When GeO2 (rutile, P42/mnm) is measured, the band gap is 4.6 eV. When GeO₂ (No. 141) is calculated with DFT-PBE, the calculated smallest direct gap is 2.575 eV. We ran DFT-HSE06 on Y₂InVO₇ (No. 8) and found that its calculated smallest direct gap is 4.757 eV. When WMoO₆ (No. 38) ([010], [001] shear strain component = +3.38%) is calculated with DFT-HSE06, the calculated smallest direct gap is 2.642 eV. We ran GW (G₀W₀@PBE) on HfTiO₄ (No. 115) and found that its calculated smallest direct gap is 3.999 eV. When antifluorite K2Se (Fm-3m) (+1.5% biaxial strain in the (001) plane) is calculated with PBEsol+SOC, the calculated smallest direct gap is 2.095 eV. In the lab, unstrained TiO2 (rutile, P42/mnm) shows a smallest direct gap of 3.2 eV. We ran GW (G₀W₀@PBE) on rutile TiO2 (P42/mnm) (-0.75% biaxial strain in the (001) plane) and found that its calculated smallest direct gap is 3.272 eV. When CaZnO2 (P3m1) (+2% biaxial strain in the (0001) plane) is calculated with PBE0@PBE, the calculated smallest direct gap is 4.599 eV. We ran DFT (LDA) on GeSi₃ (No. 10) (biaxial ε∥ = -2.4%, (100) plane) (remark: doubtful: the gap is so narrow that the bands may be crossed or inverted) and found that its calculated smallest direct gap is 0.211 eV. When AuAlTi₂O₆ (No. 25) (pressure: 5 GPa) is calculated with LAK, the calculated smallest direct gap is 1.336 eV. We ran HSE06@PBE on KMgYN₂ (No. 115) (pressure: 3 GPa) and found that its calculated smallest direct gap is 2.840 eV. When ScAlO₃ (No. 12) (biaxial ε∥ = +1.6%, (001) plane) is calculated with DFT-r2SCAN, the calculated smallest direct gap is 4.999 eV. When Mg₆Zn₂Te₇Se (No. 44) (under biaxial strain of -2.25% in the (001) plane, other dimensions fixed) is calculated with HSE06@PBE, the calculated smallest direct gap is 0.998 eV.